Ta3B2 (P4/mbm): theory against experiment

Lattice constant a: calculated: DFT (PBEsol) 6.159 Å; DFT (PBE) 6.206 Å; DFT (r2SCAN) 6.183 Å | experiment: 6.184 Å (tetragonal, U3Si2 type); 6.176 Å (U3Si2 type)
Lattice constant c: calculated: DFT (PBEsol) 3.269 Å; DFT (PBE) 3.299 Å; DFT (r2SCAN) 3.288 Å | experiment: 3.284 Å (tetragonal)
Density: calculated: DFT (PBEsol) 15.12 g/cm³; DFT (LDA) 15.46 g/cm³; DFT (PBE) 14.75 g/cm³; DFT (r2SCAN) 14.92 g/cm³; r2SCAN+rVV10 15.01 g/cm³ | experiment: 14.92 g/cm³ (tetragonal, theoretical density); 14.923 g/cm³ (X-ray density); 15.01 g/cm³ (D5a, tetragonal); 15 g/cm³ (X-ray)